DFT results

[HSE06@PBE] (001) Hg₃O₂Cl₂ surface (P2₁/c), d_slab = 9.6 Å (remark: doubtful: the cells may differ in a second way, such as a distortion that only some of them made, so their differences needn't come from the stated change): CBM depth below vacuum = 5.07 eV
[PBE] Pb3Sn2S4Se (R3m), (11-20) surface, 8.5 Å film: CBM depth below vacuum = 3.34 eV
[PET-OMat-S (machine-learned potential)] Na2LiGaAs2 (Cmce), Ge substituting for As (site 1 of 2), 1 in 8: ΔE_sub = 1.43 eV
[r2SCAN] Hf₂CN (C2/m): near-Fermi-level density of states (DOS, window half-width ≈ 0.4 eV) = 0.239 states/eV per atom
[revTPSS] In5As4Sb (I-4m2), Sn substituting for In (site 1 of 3), 20% Sn: calculated E_gap (HOMO-LUMO) = 0.000 eV
[PBE] (100) body-centered tetragonal zinc(II) oxide surface, d_slab = 8.4 Å: surface energy = 0.56 J/m2
[MACE-MPA-0 (machine-learned potential)] InAl2B3N6 (Cm): maximum phonon frequency at Γ (simulation cell) = 953.7 cm-1
[PBEsol] tantalum molybdenum oxide TaMoO₄ (P6̄m2) (remark: doubtful): near-Fermi-level density of states (DOS, window half-width ≈ 0.4 eV) = 0.338 states/eV per atom
[HSE06@PBE] (110) ZB indium(III) phosphide surface, d_slab = 8.4 Å: calculated band-gap energy = 1.79 eV [measured: bulk InP (F-43m): band gap = 1.35 eV (300 K)]
[HSE06@PBE] (010) hafnium dioxide surface (Pca2₁), d_slab = 10.0 Å: ionization potential (IP) = 8.24 eV
[LDA] Mo3InSe3 (P63/m), (0001) surface, 4.5 Å film: mean nearest-neighbour (NN) spacing = 2.548 Å, film thickness measured between the outermost atomic centers = 2.394 Å, closest atom–atom distance = 2.493 Å
[PBE] indium lead telluride InPbTe₂ (R3̄m), (112̄0)-oriented surface, d_slab = 9.0 Å: near-Fermi-level density of states (DOS, window half-width ≈ 0.2 eV) = 0.222 states/eV per atom
[r2SCAN] RuCuAl₄ intermetallic (I422), (100)-oriented surface, d_slab = 11.9 Å: mean nearest-neighbour (NN) spacing = 2.478 Å, film thickness measured between the outermost atomic centers = 9.951 Å, closest atom–atom distance = 2.413 Å
[LDA] TiTaW₂ intermetallic (Cmm2), (010)-oriented surface, d_slab = 6.8 Å: surface energy = 3.01 J/m2
[PBEsol] kesterite copper zinc tin sulfide, Mn at the Cu position (site 2 of 2), 25% Mn doping, -0.8% biaxial strain in the (001) plane: lattice parameter along the a axis = 5.339 Å, cell parameter along the c axis = 11.13 Å, average distance from the dopant site to its 4 nearest neighbors = 2.324 Å, relative change in mean atomic volume = 2.301 %
[PBE] hafnium zirconium titanium nitride HfZrTiN₃ (I4mm), O at the N position (next to 4 Hf, 1 Ti and 1 Zr), 16.7% O-doped: lattice parameter along the a axis = 3.170 Å, cell parameter along the c axis = 13.50 Å, average distance from the dopant site to its 6 nearest neighbors = 2.294 Å, relative change in mean atomic volume = 0.258 %
[PBE+D4] ordered Mg₀.₂₅Cd₀.₇₅O (Pm3̄m) (remark: doubtful: it includes the strain energy of another functional's geometry): formation enthalpy = -1.44 eV per atom
[PBE] (001) rock-salt yttrium monobismuthide surface (Fm3̄m), d_slab = 12.7 Å: work function = 4.00 eV
[PBE] (100) theta-aluminium oxide surface, d_slab = 22.9 Å: ionization potential (IP) = 6.76 eV
[PBE] InAl₄P₃As₂ (Cm), neutral missing P atom (site 3 of 3), 30 atoms/cell (remark: doubtful): total spin moment per cell = 0.332 Bohr magnetons, largest atomic spin magnetic moment = 0.024 Bohr magnetons
[PBE] (100) ordered Hf₀.₇₅Zr₀.₂₅N surface (Imm2), d_slab = 4.7 Å (remark: doubtful: it includes the strain energy of another functional's geometry): surface energy = 2.73 J/m2
[MEAM (force field)] NiAl₂ intermetallic (Immm), (001)-oriented surface, d_slab = 16.0 Å: surface energy = 1.12 J/m2
[PW91] chalcopyrite ZnSnAs2 (I-42d), (110) surface, 6.2 Å film: ionization potential (IP) = 4.79 eV
[PBE] MnCoP (Pnma), (010) surface, 5.1 Å film (remark: doubtful): near-Fermi-level density of states (DOS, window half-width ≈ 0.2 eV) = 0.597 states/eV per atom, DOS spin polarization near E_F = -9.06 %